Computed values

With DFT (PBEsol), we obtain for AlB4Sb3As2 [R3m] (+2.25% uniaxial strain along [11-20]) (remark: doubtful: the cells may differ in a second way, such as a distortion that only some of them made, so their differences needn't come from the stated change) an average lateral strain of -0.442 %.

Calculations on monoclinic benzene (C6H6) [P21/c] with HSE06+D3 (remark: without LO-TO splitting) yield a highest optical phonon frequency at Γ of 3213 1/cm.